- tetragonal SrZn₂GeSi [I4mm, #107]: r²SCAN unit-cell edge length a 4.364 angstrom, length of lattice vector c 10.29 angstrom, density 5.406 g/cm³, average nearest-neighbor distance 2.658 angstrom, shortest interatomic distance 2.457 angstrom
- Mg2GaAlIn2O8 [Cm]: GGA-PBEsol atomic volume 11.3 Å3/atom
- Pt2Co3NiCu6 [Cm]: r²SCAN density 11.46 g/cm³, average nearest-neighbor distance 2.475 angstrom, unit-cell edge length a 5.252 angstrom, lattice constant b 8.545 angstrom, length of lattice vector c 6.632 angstrom, conventional unit-cell parameter β 101.4 degrees
- hexagonal ZrSe₂ [P6₃mc, #186], free-standing 2D crystal, 2 layers thick: r2SCAN+rVV10 me* 0.40 m0
- trigonal Ni₄Ag₃In₃ [P3̄m1, #164], Ga dopant on an In site (11-fold site), substituted fraction x = 1/9: r2SCAN+SOC substitutional energy 0.05 eV
- hexagonal Gd₂Ni₁₂As₇ [P6̄, #174], Lu dopant on a Gd site (15-fold site), substituted fraction x = 1/4: SevenNet-0 (machine-learned potential) substitutional energy 0.26 eV
- orthorhombic ordered In₀.₂Al₀.₈P₀.₄As₀.₆ (100) surface [Imm2, #44], 4.0 Å thick: optB86b-vdW (remark: doubtful: it includes the strain energy of another functional's geometry) specific surface energy 0.76 J m-2
- BiGaO3 [Pcca], (001) surface, 19.8 Å film: vdW-DF (remark: doubtful: it includes the strain energy of another functional's geometry) specific surface energy 1.32 J m-2
- Ba2MoO4 [I4/mmm]: DFT-LDA N(E) within ~0.2 eV of EF 0.415 states/eV per atom
- trigonal ordered Sn₀.₁₈₇₅Si₀.₃₁₂₅Ge₀.₅ [P3m1, #156], In dopant on a Si site (site 1 of 5), substituted fraction x = 1/15: DFT-LDA (remark: doubtful: it includes the strain energy of another functional's geometry) substitutional energy 0.28 eV
- trigonal ZrNi₃Zn₂ [P3̄m1, #164]: r2SCAN+rVV10 formation enthalpy -0.32 eV per atom
- orthorhombic ordered Ga₀.₇₅Al₀.₂₅P₀.₅As₀.₅ [Cmm2, #35], Ge dopant on a P site, substituted fraction x = 1/8: HSE theoretical max. energy gap near EF 1.612 eV, theoretical ε(lowest unoccupied) − ε(highest occupied) 0.000 eV
- monoclinic SrZrO₃ [C2/c, #15]: HSE theoretical bandgap 5.75 eV
- YScAgCu [F-43m], (110) surface, 9.7 Å film: r²SCAN average nearest-neighbor distance 2.756 angstrom, geometric slab thickness excluding atomic radii 7.951 angstrom, shortest interatomic distance 2.713 angstrom
- trigonal ordered Cd₀.₅Hg₀.₅Se₀.₅Te₀.₅ [P3m1, #156], neutral Cd on the Hg site (next to 4 Te), pure-element reservoirs, 48-atom supercell: HSE (remark: doubtful: it includes the strain energy of another functional's geometry) defect formation enthalpy ΔHf -0.67 eV
- trigonal Ba₃Sc₂TaO₉ [P3̄m1, #164], neutral vacant Ba site (site 2 of 2), pure-element reservoirs, 30-atom supercell: PET-MAD-S 1.6 (machine-learned potential) defect formation enthalpy ΔHf 10.52 eV
- monoclinic ordered In₀.₃₇₅Ga₀.₆₂₅P₀.₈₇₅As₀.₁₂₅ [Cm, #8], neutral P on the Ga site (site 2 of 5), calculated in a cell of 32 atoms: DFT-LDA theoretical ε(lowest unoccupied) − ε(highest occupied) 0.000 eV
- hexagonal Zn₃S₂Te [P6₃mc, #186]: optPBE-vdW (remark: doubtful: it includes the strain energy of another functional's geometry) formation enthalpy -0.71 eV per atom
- rhombohedral NiGeO₃ [R3̄, #148]: GGA-PBEsol me* 1.34 m0
- monoclinic ordered Sn₀.₅Ge₀.₅Te [C2, #5], neutral vacant Ge site (site 2 of 3), calculated in a cell of 36 atoms: r²SCAN average outward displacement of the defect's nearest neighbors 0.097 angstrom, largest atomic shift in the host crystal 0.206 angstrom
- orthorhombic La₇Ni₁₆ [Fmm2, #42], Pd dopant on a Ni site (6-fold site), substituted fraction x = 1/32: GGA-PBEsol substitutional energy -0.60 eV
- tetragonal CrAl [P4/nmm, #129]: HSE theoretical bandgap 0.00 eV
- orthorhombic Ti₃IrO [Cmcm, #63], Ru dopant on an Ir site, substituted fraction x = 1/6: HSE N(E) within ~0.4 eV of EF 0.431 states/eV per atom
- tetragonal La₂FeAlO₆ (100) surface [I4/m, #87], 5.4 Å thick: HSE (remark: not the ground state) average nearest-neighbor distance 1.952 angstrom, geometric slab thickness excluding atomic radii 4.669 angstrom, shortest interatomic distance 1.798 angstrom
- trigonal ordered In₀.₁₂₅Ga₀.₈₇₅Se₀.₇₅S₀.₂₅ [P3m1, #156], Pb dopant on an In site, substituted fraction x = 1/4: SOGGA11 (remark: doubtful: the moment doesn't fit the electron count, so bands are partly filled on this k-mesh) total spin moment per cell 0.771 μB, highest spin moment of any atom 0.105 μB
- triclinic SnSi₆CGe₆ [P1, #1], neutral vacant Ge site (site 2 of 6), pure-element reservoirs, 28-atom supercell: HSE (remark: doubtful: it includes the strain energy of another functional's geometry) defect formation enthalpy ΔHf 3.07 eV
- tetragonal SrIrSi [P4/nmm, #129], neutral vacant Sr site, pure-element reservoirs, 24-atom supercell: PET-OMat-S (machine-learned potential) defect formation enthalpy ΔHf 1.78 eV
- monoclinic SnPt₂S₂Se₄ [Cm, #8]: r2SCAN+D3(BJ) unit-cell edge length a 19.13 angstrom, lattice constant b 3.698 angstrom, length of lattice vector c 5.640 angstrom
- Ta2Ti3C5 [R-3m], N substituting for C (next to 6 Ti), 1 in 20: HSE N(E) within ~0.4 eV of EF 0.205 states/eV per atom
- monoclinic YGaCO [C2/m, #12]: SevenNet-0 (machine-learned potential) atomic volume 13.9 Å3/atom
- tetragonal MnCo₂Ge [P4/mmm, #123]: PBEsol+DMFT largest paramagnetic-state d-shell local moment at long times 3.359 μB, largest instantaneous d-electron local moment 3.547 μB
- Zr3PdZn2 [P4/mmm], (101) surface, 12.5 Å film: PET-OMat-S (machine-learned potential) specific surface energy 1.52 J m-2